Calculated properties

We ran r2SCAN on Mg on Ga's site near the interface of amorphous Al2O3 on amorphous InGa3Zn2O8 (0.3 Å into the amorphous InGa3Zn2O8 from interface 1, at a site bonded to 4 O) (remark: one site in one model; the glass itself may hold the carrier; the same calculation in HSE06 missed its lab check) and found that its Fermi level above the amorphous InGa3Zn2O8 VBM at which charge states 0 and -1 have equal formation energy is 0.30 eV.